v2-sregTM run on Al3 Cu1 Ru1 (space group I4mm) finished: average DOS within approximately ±0.2 eV of the Fermi level = 0.237 states/eV per atom
GGA-PBEsol run on Cu2 O3 Sr1 (space group Cmmm), +3% uniaxial strain along [001] finished: average DOS within approximately ±0.2 eV of the Fermi level = 0.311 states/eV per atom, total energy per atom referenced to zero strain = 3.017 meV atom⁻¹, uniaxial stress σ (positive in tension) = 2.776 GPa